{"compound": "CsRbMgI4", "space_group": "Cmmm", "method": "TASK", "electron effective mass [mₑ]": 0.73}
{"compound": "orthorhombic Bi2Se3", "system": "(001)-plane biaxial strain: +0.75%", "method": "DFT-r2SCAN", "electron effective mass [mₑ]": 0.31, "observed": "unstrained Bi2Se3 (R-3m): electron mass 0.16 m_e (density-of-states, from transport, extrapolated to band edge)"}
{"compound": "UCdO4", "space_group": "R-3m", "system": "(0001)-plane biaxial strain: +3%", "method": "mBEEF", "remark": "doubtful", "electron effective mass [mₑ]": 3.90}
{"compound": "C4H20Cl6Ir2O6", "space_group": "P-1", "system": "(001)-plane biaxial strain: -1.6%", "method": "r2SCAN+D3(BJ)-ATM", "remark": "doubtful", "electron effective mass [mₑ]": 4.14}